Simulation summary

ordered AgGe0.5Si0.5Te2 (Ama2, no. 40) was studied in r2SCAN, where its density equals 5.338 g/cm³, its mean distance to the nearest neighbour equals 2.634 Å, its lattice constant a equals 9.033 Å, its lattice constant b equals 8.914 Å and its lattice constant c equals 12.78 Å.